Within harmonic transition-state theory on rev-vdW-DF2, the reaction Ru(C6H6)(tmm)* → Ru(C6H6)* + tmm* on Ru(0001) precovered with 10.1 O per nm² (1.59 nm² cell, tmm: trimethylenemethane) (remark: this method missed its lab check on clean surfaces' barriers; the path may rise further; only an estimate, as no saddle converged; may be too fast, as any rise to the separated fragments isn't counted) is found to have a log10 kf(200 °C) in s⁻¹ of 5.5, a log10 kf(300 °C) in s⁻¹ of 6.7, a log10 kf(400 °C) in s⁻¹ of 7.5 and a log10 of the reactive sticking probability at 300 °C, assuming no blocking by the layer of -2.1.

The point defect V_Sc in cubic Sc₂O₃ (on the Sc site with 6 O neighbours at a mean 2.12 Å, net spin 1 μB at charge 0 and 0 μB at charge -1) was studied in hybrid DFT (HSE06) (remark: one charge is never the lowest (negative U); such values missed their lab check), where its emission FWHM at 0 K for electron capture in charge state 0 equals 0.69 eV.

Within r2SCAN molecular dynamics, the recoil ejection of F from the surface of p(2×2)-reconstructed Si(100) slab (initially adsorbate-free, tilted dimers) with F added at a surface density of 16.9 nm⁻² (kick along the outward normal to the F atom, which has 1 F-Si bond to the surface and is outermost, 1.18 nm² cell at 0 K) (remark: not checked against measurements) is found to have a kinetic energy left in the outward centre-of-mass motion of F₃Si once free of the surface, estimated for a recoil of 4.633 eV of 0.20 eV, a kinetic energy left in the outward centre-of-mass motion of F₃Si once free of the surface, estimated for a recoil of 5.093 eV of 0.58 eV, a kinetic energy left in the outward centre-of-mass motion of F₃Si once free of the surface, estimated for a recoil of 8.489 eV of 1.51 eV and a kinetic energy left in the outward centre-of-mass motion of F₃Si once free of the surface, estimated for a recoil of 9.663 eV of 1.85 eV.

Within DFT (r2SCAN), an In atom (bonded to 6 O; 3.74 Å from the defect) at an O vacancy holding one H (charge +1; as H on metal; the missing O was bonded to 2 Ga and 1 Zn; nearest metals Ga at 1.7 Å, Zn at 2.1 Å, Ga at 2.8 Å, Zn at 2.9 Å and In at 3.4 Å) in a-InGaZnO (In:Ga:Zn = 2:1:2) (remark: not checked against measurements; a learned potential made the glass; includes a lasting rearrangement of the glass; without the cell's charged background, about 0.2 eV higher per unit of positive charge; with the core hole its sign may differ) is found to have an initial-state indium 1s core-electron binding energy minus its mean value in the film without defects of -0.09 eV and an initial-state In 1s core-level binding energy shift relative to the same atom in the defect-free structure of 0.56 eV.

Within HSE06-D3(BJ)//r2SCAN+rVV10, the etch reaction LiF(s) + 2 CH3CN(g) → LiF(CH3CN)2(g) of crystalline LiF (Fm-3m) (remark: only r2SCAN+rVV10 has a lab check's verdict) is found to have a total reaction energy per atom removed of 1.62 eV.

the reaction CoH(PF3)4* → CoH(PF3)3* + PF3* on Si-terminated CoSi2(111) precovered with 4.7 I per nm² (1.49 nm² cell) was studied in RPBE//rev-vdW-DF2 (remark: only an estimate, as no saddle converged), where its transition-state energy referenced to the vapor-phase reactant equals 2.18 eV and its difference in gas-referenced transition-state energy between the covered and clean surfaces (covered − clean) equals 0.10 eV.

Within r2SCAN-D4//ωB97X-D3(BJ), bond scission in a free Co(CF₃)(CO)₄ molecule to form Co(CF₃)(CO)₃ and CO (remark: not checked against measurements; a ground state's spin is unsure) is found to have a ΔE_diss(0 K) of 1.67 eV.

Within DD-PBE0 on HSE06 geometries, the As_N–P_N complex in hexagonal GaN (charge +1, spin 1/2, about C1 symmetry, nucleus: Ga with 3 N at 1.92 to 1.93 Å and 1 As at 2.29 Å, 2.29 Å from the atom with the most spin, the lower in isotropic coupling's size of 2 such) (remark: the isotropic part lacks core polarization) is found to have an A_iso(⁶⁹Ga) of -28.4 MHz and a b(⁶⁹Ga) (axial hf term, A∥ = a + 2b) of -1.21 MHz.